* V-Fe-Bi compound VFeBi (#194): HSE06 (remark: doubtful: the cell isn't fully relaxed) E_f 0.33 eV atom⁻¹
* half-Heusler VCoGe: HSE06 bulk elastic modulus 206 GPa
* Ti3Ir2NiAl3 (P-62m), +3% biaxial strain in the (0001) plane: HSE06 lowest zone-centre optic mode frequency (negative when imaginary) 95.99 cm-1
* sodium lanthanum bismuth sulfide (Na2LaBiS4) (#10), uniaxially strained by +1% along [100]: DD-r²SCANH calculated smallest direct gap 3.313 eV
* titanium tantalum carbide (Ti3TaC2) (#166): HSEsol+SOC calculated energy gap 0.00 eV
* hafnium zirconium niobium nitride (Hf2Zr3NbN6) (#187): PBEsol bulk elastic modulus 280 GPa
* Ga3AsBi2 (#119), cell parameters taken from Ga3AsSb2: optB88-vdW DOS within ~0.2 eV of EF 0.071 states/eV per atom
* chalcopyrite CuBTe2: PBEsol C13 60.12 GPa, C33 115.0 GPa, C44 57.67 GPa, ν (Hill average) 0.262, polycrystalline longitudinal sound velocity 4.641 km/s, aggregate shear-wave velocity VS 2.634 km/s